- Ni$_{2}$AlFe [P4/mmm]: revPBE density of states within about 0.2 eV of the Fermi level 0.800 states/eV per atom, mean Fermi velocity 3.154 10⁵ m/s, spin polarisation near the Fermi level -51.58 %, largest spin moment on one atom 2.764 μB
- MnFe$_{2}$Co$_{2}$Ni$_{7}$ [Pmmm], ε$_{biax}$ = -3% in the (001) plane, all other strains zero: DFT (PBE) mean distance to the nearest neighbour 2.435 Å, shortest distance from Fe to its first shell of neighbours 2.419 Å, longest distance from Fe to its first shell of neighbours 2.490 Å
- MnCoPI [P3m1]: PET-OMat-S (machine-learned potential) lowest optical phonon at the zone centre (negative if imaginary) 94.06 cm⁻¹
- V2MoO6 [P21/c]: PBE+U lattice constant a 4.591 Å, lattice constant b 4.596 Å, lattice constant c 10.32 Å, β of the conventional cell 115.9 °
- WReS4 [P-6m2], at 4 GPa: rev-vdW-DF2 theoretical band gap 0.00 eV
- LiCuO$_{4}$ [Amm2]: DFT (PBEsol) density of states within about 0.2 eV of the Fermi level 0.671 states/eV per atom
- Ni2InAs [Pmn21]: DFT-LDA formation energy -0.31 eV/atom
- CaMg2PBi [P3m1], +1.2% biaxial strain in the (11-20) plane: WC theoretical smallest direct gap 0.494 eV